Simulation summary

MACE-MPA-0+D3(BJ) (machine-learned potential) run on La2PdZnO6 (space group R-3) finished: GH = 51.42 GPa, polycrystalline Young's modulus (Hill) = 139.0 GPa, elastic stiffness c11 = 231.7 GPa, elastic stiffness c12 = 146.1 GPa, elastic stiffness c13 = 111.5 GPa, elastic stiffness c33 = 213.9 GPa
PET-OMAD-S (machine-learned potential) run on orthorhombic ordered Ge0.75Si0.25O2 (space group #47) finished: GH = 136.7 GPa, polycrystalline Young's modulus (Hill) = 344.3 GPa, Poisson's ratio (Voigt–Reuss–Hill average) = 0.259, longitudinal wave velocity of the polycrystalline aggregate = 8.564 km s⁻¹, isotropic aggregate VS = 4.882 km s⁻¹, θD from elastic constants = 776.0 K
GGA-PBEsol run on rhombohedral In4S3 (space group #166) finished: GH = 18.46 GPa, polycrystalline Young's modulus (Hill) = 49.24 GPa, elastic stiffness c11 = 72.38 GPa, elastic stiffness c12 = 35.21 GPa, elastic stiffness c13 = 39.96 GPa, elastic stiffness c33 = 68.81 GPa
SevenNet-0 (machine-learned potential) run on BaSrCa2Sb2O (space group I4mm) finished: GH = 16.93 GPa, polycrystalline Young's modulus (Hill) = 43.86 GPa, elastic stiffness c11 = 66.41 GPa, elastic stiffness c12 = 34.26 GPa, elastic stiffness c13 = 25.73 GPa, elastic stiffness c33 = 36.98 GPa
MACE-MPA-0 (machine-learned potential) run on orthorhombic Ti2PtRuSi2 (space group #31) finished: GH = 74.49 GPa, polycrystalline Young's modulus (Hill) = 198.0 GPa, Poisson's ratio (Voigt–Reuss–Hill average) = 0.329, longitudinal wave velocity of the polycrystalline aggregate = 5.913 km s⁻¹, isotropic aggregate VS = 2.986 km s⁻¹, θD from elastic constants = 405.6 K
vdW-DF2 run on TlMgYCl6 (space group P312) finished: GH = 7.89 GPa, polycrystalline Young's modulus (Hill) = 20.90 GPa, elastic stiffness c11 = 43.26 GPa, elastic stiffness c12 = 22.51 GPa, elastic stiffness c13 = 14.59 GPa
rVV10 run on monoclinic CoSn2I6 (space group #12) finished: GH = 6.22 GPa, polycrystalline Young's modulus (Hill) = 16.65 GPa, largest atomic spin magnetic moment = 2.378 Bohr magnetons, Poisson's ratio (Voigt–Reuss–Hill average) = 0.339
GGA-PBEsol run on orthorhombic ordered In0.5Al0.5P0.5As0.5 (space group #25) finished: GH = 34.90 GPa, polycrystalline Young's modulus (Hill) = 89.74 GPa, Poisson's ratio (Voigt–Reuss–Hill average) = 0.286, empirical Vickers hardness estimate = 5.270 GPa, longitudinal wave velocity of the polycrystalline aggregate = 5.213 km s⁻¹
GGA-PBEsol run on rhombohedral CdGa4Sb4Te (space group #160) finished: GH = 26.21 GPa, polycrystalline Young's modulus (Hill) = 66.66 GPa, elastic stiffness c11 = 86.84 GPa, elastic stiffness c12 = 29.71 GPa, elastic stiffness c13 = 26.89 GPa, elastic stiffness c33 = 98.08 GPa
MACE-MPA-0 (machine-learned potential) run on tetragonal Ti2FeIr2NiAl2 (space group #115) finished: GH = 70.39 GPa, polycrystalline Young's modulus (Hill) = 189.1 GPa, elastic stiffness c11 = 326.1 GPa, elastic stiffness c12 = 104.7 GPa, elastic stiffness c13 = 178.4 GPa, elastic stiffness c33 = 235.5 GPa
SevenNet-l3i5 (machine-learned potential) run on GaB2P2Sb (space group P3m1) finished: GH = 54.98 GPa, polycrystalline Young's modulus (Hill) = 136.6 GPa, elastic stiffness c11 = 147.1 GPa, elastic stiffness c12 = 46.97 GPa, elastic stiffness c13 = 47.41 GPa, elastic stiffness c33 = 232.5 GPa
PET-MAD-S 1.6 (machine-learned potential) run on trigonal HfZr4TaN6 (space group #156) finished: GH = 172.9 GPa, polycrystalline Young's modulus (Hill) = 414.9 GPa, elastic stiffness c11 = 474.2 GPa, elastic stiffness c12 = 108.5 GPa, elastic stiffness c13 = 97.93 GPa, elastic stiffness c33 = 517.3 GPa
r2SCAN meta-GGA run on CoRh (space group Amm2) (remark: doubtful) finished: GH = 85.21 GPa, polycrystalline Young's modulus (Hill) = 227.7 GPa, Poisson's ratio (Voigt–Reuss–Hill average) = 0.336, longitudinal wave velocity of the polycrystalline aggregate = 5.687 km s⁻¹, isotropic aggregate VS = 2.825 km s⁻¹, θD from elastic constants = 405.8 K
EAM (force field) run on rhombohedral NiAuAl2 (space group #160) (remark: doubtful: it relaxed to a cell whose proportions differ from the given one's by over 8%) finished: GH = 32.35 GPa, polycrystalline Young's modulus (Hill) = 88.37 GPa, elastic stiffness c11 = 168.4 GPa, elastic stiffness c12 = 95.78 GPa, elastic stiffness c13 = 77.90 GPa, elastic stiffness c33 = 152.6 GPa
PET-OMAD-S (machine-learned potential) run on rhombohedral ordered Mg0.6Hg0.4S0.2Se0.8 (space group #160) finished: GH = 13.51 GPa, polycrystalline Young's modulus (Hill) = 37.08 GPa, elastic stiffness c11 = 71.66 GPa, elastic stiffness c12 = 40.29 GPa, elastic stiffness c13 = 34.31 GPa, elastic stiffness c33 = 76.54 GPa
MACE-MPA-0 (machine-learned potential) run on orthorhombic NbMoCo2 (space group #65) finished: GH = 78.38 GPa, polycrystalline Young's modulus (Hill) = 211.2 GPa, Poisson's ratio (Voigt–Reuss–Hill average) = 0.347, longitudinal wave velocity of the polycrystalline aggregate = 5.988 km s⁻¹, isotropic aggregate VS = 2.899 km s⁻¹, θD from elastic constants = 405.8 K